Task: estimate the r²SCAN result for RbLuS₂ [P6₃/mmc].
Answer: net moment 0.00 μB per atom

Task: estimate the r2SCAN+U result for FePd₂O₆ [P3].
Answer: net moment 0.11 μB per atom

Task: estimate the r²SCAN result for BeGeP2 [Pna21].
Answer: net moment 0.00 μB per atom

Task: estimate the r²SCAN result for TiVO3N [C2/m].
Answer: net moment 0.00 μB per atom

Q: What does r2SCAN+U give for MgHf₅V₄F₃₀ [R-3] (remark: the magnetic order is undecided)?
A: The net moment is 0.00 μB per atom.

Q: What does GGA-PBE give for LaTeBr [P2₁/c]?
A: The net moment is 0.00 μB per atom.

Q: What does GGA-PBE give for rubidium metaphosphate [P2₁/c]?
A: The net moment is 0.00 μB per atom.

Q: What does r²SCAN give for Cs₃PO₃S [P2₁/m]?
A: The net moment is 0.00 μB per atom.

Q: What does r²SCAN give for Y₂NiGe₂ [C2/m] (remark: the magnetic order is undecided)?
A: The net moment is 0.12 μB per atom.

Q: What does r²SCAN give for LaMnTl [P4/nmm]?
A: The net moment is 0.00 μB per atom.

Q: What does r2SCAN+rVV10 give for Mg₃SbAs [P6₃mc]?
A: The net moment is 0.00 μB per atom.

Task: estimate the r2SCAN+rVV10 result for Li₇N₂Br [R-3m].
Answer: net moment 0.00 μB per atom

Task: estimate the r2SCAN+rVV10 result for Bi₂GaO₄Br [P4/nbm].
Answer: net moment 0.00 μB per atom

Task: estimate the optB86b-vdW result for HgSnF₈ [Cmmm].
Answer: net moment 0.00 μB per atom

Q: What does r²SCAN give for barium chromate [I4₁/a]?
A: The net moment is 0.00 μB per atom.

Q: What does r²SCAN give for MgFeGe2 [Cmcm]?
A: The net moment is 0.00 μB per atom.

Q: What does r²SCAN give for KLuSe₂ [Fd-3m]?
A: The net moment is 0.00 μB per atom.

Task: estimate the r²SCAN result for Li₄NdTe₃ [R-3m] (remark: 4f moments left out).
Answer: net moment 0.00 μB per atom

Q: What does r2SCAN+U give for CoO [Pbca]?
A: The net moment is 0.00 μB per atom.

Q: What does r2SCAN+U give for MnFe(BO₃)(CO₃) [P2/c]?
A: The net moment is 0.00 μB per atom.

Q: What does r²SCAN give for RbFeO2 [Ama2]?
A: The net moment is 0.00 μB per atom.

Task: estimate the r2SCAN+rVV10 result for Ba₂PBr [Fd-3m].
Answer: net moment 0.00 μB per atom

Task: estimate the GGA-PBE result for HfTa₂Ge [I4₁/amd].
Answer: net moment 0.00 μB per atom

Q: What does r2SCAN+rVV10 give for La3TiSb5 [P63/mcm]?
A: The net moment is 0.00 μB per atom.

Task: estimate the r²SCAN result for TiIrSn [F-43m].
Answer: net moment 0.32 μB per atom

Q: What does r²SCAN give for ordered Ta₁.₅Nb₀.₅O₃ [R-3]?
A: The net moment is 0.00 μB per atom.

Task: estimate the r²SCAN result for Cs2ThI3Cl3 [P21].
Answer: net moment 0.00 μB per atom

Q: What does r2SCAN+U give for Mn7O4F6 [I-4m2] (remark: the magnetic order is undecided)?
A: The net moment is 0.00 μB per atom.

Task: estimate the r2SCAN+rVV10 result for LuAcS₃ [Pnma].
Answer: net moment 0.00 μB per atom

Task: estimate the GGA-PBE result for Ta5Ga3 [I4/mcm].
Answer: net moment 0.00 μB per atom

Q: What does r2SCAN+rVV10 give for NaCu₄S₄ [P-3m1] (remark: the magnetic order is undecided)?
A: The net moment is 0.00 μB per atom.

Task: estimate the r²SCAN result for Pm₂Nb₃O₁₀ [I4/mmm] (remark: 4f moments left out).
Answer: net moment 0.00 μB per atom